{"compound": "F-doped 2H-WSe2 (P63/mmc) with 2.08% of Se sites substituted (6.7×10²⁰ cm⁻³)", "system": "layered bulk, q = 0 dopants in a periodic supercell, cell fixed at the host r2SCAN+rVV10 lattice, dopant site m, spin-orbit coupling not included", "method": "r2SCAN on r2SCAN+rVV10 geometries", "remark": "not checked against measurements; another form is close in energy, and other methods may prefer it", "band velocity relative to the undoped band's (corrected for the array's band folding, conduction band, at the level that one electron per dopant would reach)": 0.89, "spectral weight kept by the unfolded band (conduction band, at the level that one electron per dopant would reach) [%]": 82, "share of the band on F (conduction band, at the level that one electron per dopant would reach) [%]": 1.0, "share of the band on the replaced atom before doping (conduction band, at the level that one electron per dopant would reach) [%]": 0.5}
{"compound": "InN (space group P63mc) with 2.78% S occupancy of the N sites (8.9×10²⁰ S atoms per cm³)", "system": "non-SOC calculation, ordered array of neutral impurities, host at its undoped r2SCAN lattice constants", "method": "DFT-r2SCAN", "remark": "not checked against measurements", "band velocity relative to the undoped band's (corrected for the array's band folding, at the Fermi surface)": 1, "spectral weight kept by the unfolded band (at the Fermi surface) [%]": 98, "share of the band on S (at the Fermi surface) [%]": 1.0, "share of the band on the replaced atom before doping (at the Fermi surface) [%]": 1.7}
{"compound": "magnesium-doped GaAlAs2 (P-4m2) with [Mg_Al] = 1.4×10²¹ cm⁻³ (12.5% of that sublattice)", "system": "long-range-ordered alloy, regularly spaced neutral dopants, constrained to the pristine r2SCAN cell, no SO coupling", "method": "DFT-r2SCAN", "remark": "not checked against measurements", "band velocity relative to the undoped band's (corrected for the array's band folding, at the Fermi surface)": 0.93, "spectral weight kept by the unfolded band (at the Fermi surface) [%]": 81, "share of the band on Mg (at the Fermi surface) [%]": 1.4, "share of the band on the replaced atom before doping (at the Fermi surface) [%]": 1.1}
{"compound": "ZnTe (space group F-43m) doped with Al to 1.1×10²¹ cm⁻³ (6.25% substitution of Zn)", "system": "regular array of uncharged dopant atoms, r2SCAN+rVV10-optimized cell of the undoped host, spin-orbit effects omitted", "method": "HSE06 on r2SCAN geometries", "remark": "not checked against measurements", "band velocity relative to the undoped band's (corrected for the array's band folding, at the Fermi surface)": 1, "spectral weight kept by the unfolded band (at the Fermi surface) [%]": 82, "share of the band on Al (at the Fermi surface) [%]": 12, "share of the band on the replaced atom before doping (at the Fermi surface) [%]": 3.5}